formula	space group	system	method	remark	result
the gas-phase reaction Pt(CO)3(PH3) → Pt(CO)2(PH3) + CO	-	-	PBE0-D3(BJ)	-	initial-state Pt-C bond length for the ligand that is lost 1.932 Å; total Mayer-Wiberg bond order to the leaving ligand 0.74; relaxed force constant of the cleaved bond, before cleavage 241 N/m; net Bader charge on the leaving group in the reactant -0.13 e; unrelaxed electronic dissociation energy 175 kJ/mol
cubic AlP	-	N interstitial	r2SCAN with HSE06 band edges	a lower state may be missing; a charge may not be stable	trap level Et − Ev (+2/+1) 0.22 eV; trap depth Ec − Et (+2/+1) 2.06 eV
dissociation of LaCl2(NCO) into LaCl(NCO) and Cl in the gas phase	-	-	CCSD(T)//ωB97X-D3(BJ)	not checked against measurements	BDE at 0 K 5.29 eV
gaseous HfCl3(SMe)	-	-	PBE0-D3(BJ)	-	shortest Hf-Cl bond length (center to ligand) 2.303 Å; longest Hf–Cl distance from central atom to ligand 2.320 Å; interatomic distance between the central hafnium atom and the sulfur atom of the ligand 2.370 Å; IAO net atomic charge on the central hafnium atom 1.15 e; net atomic charge of the central hafnium atom by Bader partitioning 2.35 e
O-vacancy defect near the interface of an amorphous La2O3 film on amorphous HfO2	-	3.5 Å into the amorphous La2O3 from interface 2, at a site bonded to 4 La, Fermi level at the VBM of amorphous La2O3, against O2 molecules	r²SCAN	one site in one model; not checked against measurements	ΔEf, charge state +1 3.30 eV
In2O3 in the amorphous phase	-	O atom (bonded to 3 In; 1.80 Å from the defect) at interstitial H (charge +1; as a hydroxyl; nearest metals In at 2.6 Å, In at 2.6 Å, In at 2.9 Å, In at 3.0 Å and In at 3.2 Å)	LAK on r2SCAN geometries	such values missed their lab check; a learned potential made the glass; the sign means little, as η is near 1	nuclear quadrupole coupling constant C_Q of ¹⁷O 2.33 MHz
bare CoSi2(111) slab whose topmost trilayer is Si–Co–Si	-	C atom (bonded to H and 2 C; one of 2 alike) of intact adsorbed pyrrole, coverage 0.91 per nm²	RPBE ΔSCF on r2SCAN+rVV10 geometries	not checked against measurements	core-level C 1s binding-energy shift (relative to C bonded to H and 2 C in gaseous pyrrole, after adding the adsorbate-free surface's work function) -0.34 eV
second transition state in the aqueous cleavage of the Si-O bond of C8H24O4Si4 (SMILES C[Si]1(C)O[Si](C)(C)O[Si:1](C)(C)[O:2][Si](C)(C)O1, between its mapped atoms) by OH⁻	-	3 further explicit waters, etchant at 1 mol/L, associative path; at this point: Si-O breaks	ωB97M-V/SMD//B3LYP-D4	-	Si-O Wiberg bond order (bond to the leaving group) 0.21; IAO net charge q(Si) of the central atom 1.67 e; leaving-oxygen IAO charge -1.02 e
4H-SiC	-	carbon–silicon divacancy, 4H polytype, charge -3, spin 1/2, on the hexagonal site of C and the quasi-cubic site of Si, about Cs symmetry, nucleus: Si with 4 C at 1.88 Å, 3.06 Å from the atom with the most spin, mean of 2 alike	PBEsol on HSE06 geometries	-	spin density integrated over the atom's Voronoi cell 0.020 electrons
bare C54-TiSi2(001)	-	reaction Ru(tmm)(CO)3 → Ru(tmm)(CO)2* + CO* (Ru(tmm)(CO)3 = tricarbonyl(trimethylenemethane)ruthenium) at a full inhibitor layer of 3-hexyne (bound by hexyne → C6H9* + H*; 2.6 per nm²), 1.57 nm² cell	r2SCAN+rVV10	an unconfirmed saddle; the slab has a lower form	qB(reacting Ti, TS) from Bader charge analysis 1.37 e; qB(reacting Ru, TS) from Bader charge analysis 0.88 e; qB(reacting C, TS) from Bader charge analysis 0.69 e
otherwise clean GaAs(111)A-2×2	-	reaction CH3* → CH3(g) (desorption of a radical) at a surface Ga atom, a neighbouring As bears nothing, 1.66 nm² cell	HSE06-D3(BJ)//r2SCAN+rVV10	not checked against measurements	desorption energy, ΔE_des 1.40 eV
HfSiO4	I4_1/amd, No. 141	vacancy on the O sublattice, in its lowest form at each charge	HSE	not checked against measurements	P_min (q = 0), lowest principal value of the elastic dipole tensor Pij (P > 0 for expansion) -8.2 eV; second-largest principal component of the elastic dipole tensor for charge state 0 (positive if the defect expands the lattice) -3.8 eV; highest principal component of the elastic dipole tensor, P_max (charge state 0, positive for expansion of the host) -3.2 eV
gaseous SnH2(OMe)⁻	-	singlet, anion of: dihydrido(methoxo)tin	ωB97X-D3(BJ)	-	Sn–H interatomic distance (central atom to ligand) 1.808 Å; distance between the tin and oxygen atoms 2.071 Å; H–Sn–H valence angle 91 °; H-Sn-O bond angle 94 °
a-SiO2 with a surface OH coverage of 4.1 per nm²	-	reaction [C11H19O2]* + RuO4 → [C11H19O2]O2RuO2* at a full inhibitor layer of 2,2,6,6-tetramethyl-3,5-heptanedione (enol) (bound by Hthd + OH* → C11H19O2* + H2O; 1.4 per nm²), less one molecule per cell,, 1.45 nm² cell, gas at 10 Pa	transition-state theory on r2SCAN+rVV10	not checked against measurements; an unconfirmed saddle; one patch of a glass that a learned potential made; other bonds change too; the product can fall back, so it assumes a further step that takes 1 s; the slab has a lower form; with estimated vibrations	base-10 logarithm of the per-site net rate in s⁻¹ at 150 °C, assuming no competing reactions 1.9; base-10 logarithm of the per-site net rate in s⁻¹ at 250 °C, assuming no competing reactions 1.2; base-10 logarithm of the per-site net rate in s⁻¹ at 350 °C, assuming no competing reactions -0.7
loss of one H atom from adsorbed CH2OH to the Ru(10-15) surface, leaving HCHO* and H*	-	-	rev-vdW-DF2	-	O–H distance in the transition state, breaking bond 1.40 Å; imaginary frequency of the transition state (magnitude, rigid slab) 1252 cm⁻¹; net Bader charge on the adsorbate in the activated complex -0.40 e; ΔZPE‡ (forward) -0.22 eV
an interstitial N2 molecule in amorphous In-Ga oxide (In:Ga = 2:1)	-	at a site beside a void where it rests at charge 0 as an N2 molecule, with N bonded to no metal, and N bonded to In at 2.48 Å, Fermi level at the conduction band minimum, against N2 gas	HISS	a learned potential made the glass; not checked against measurements; without dispersion; one site in one model	ΔEf (charge 0) 2.77 eV